First-principles data

At the HISS level, near-interfacial V_O defect with one Se atom added, a-Al2O3 on a-InGaZnO4 (in the amorphous InGaZnO4, 0.2 Å away from interface 1) (remark: one site in one model; a metastable level in HSE06; the glass itself may hold the carrier; includes a wider rearrangement of the stack; its depth differs with its charge; the same calculation in HSE06 missed its lab check) shows a defect level (+2/+1) above EV of a-InGaZnO4 of 3.47 eV.

According to r2SCAN, substitutional W on an Ga site near the amorphous SiO2/amorphous InGaZnO4 interface (in the amorphous InGaZnO4, 0.3 Å away from interface 1) (remark: one site in one model; the glass itself may hold the carrier) has a defect level (+3/+2) above EV of a-InGaZnO4 of 1.13 eV.